Simulation summary

Compound; Space group; Case; Functional; Result
minrecordite (CaZn(CO3)2); -; La at the Ca position; r²SCAN with HSE06 band edges; "transition level (-/+) above Ev 5.06 eV; transition level (-/+) below Ec 1.12 eV"
orthorhombic Ba2BN2F; Pnma; F-site vacancy, Δμ at the growth limit of lowest defect ΔHf; r²SCAN with HSE06 band edges; "defect formation energy ΔHD,q (q = +1, EF = EV) -1.94 eV; defect formation energy ΔHD,q (q = 0, EF = EV) 0.32 eV; defect formation energy ΔHD,q (q = -1, EF = EV) 3.92 eV"
tetragonal DyCuSb2(001) surface; P4/nmm; outermost layer half a layer of Sb, subsurface Dy; r2SCAN meta-GGA; work function 4.80 eV
monoclinic Tb2ErTm3; C2/c; -; r2SCAN meta-GGA; "distance between nearest terbium atoms 3.51 Å; nearest-neighbour bond length d(Tb–Tm) 3.51 Å; distance between nearest thulium atoms 3.52 Å; nearest-neighbour bond length d(Er–Tm) 3.53 Å"
tetragonal CaY4Ag5(001) surface; P4/mmm; outermost layer half a layer of Ca, subsurface Ag; r2SCAN meta-GGA; vertical relaxation of surface calcium (negative towards the centre of the slab) -0.29 Å
Ir4Ge5; P-4c2; (100) surface, ending in half a plane of Ge over Ge and Ge; r2SCAN meta-GGA; work function 4.88 eV
triclinic NiVO3(10-1) surface; P-1; outermost layer O, subsurface 2 O, from the bulk band edges; r²SCAN+U; conduction band minimum below the vacuum level 4.53 eV
monoclinic Ti3O3N2; Cm; F at the O position, 2a (0.91, 0, 0.56); r²SCAN with HSE06 band edges; "donor level (0/+) above Ev 2.96 eV; donor level (0/+) below Ec 0.01 eV"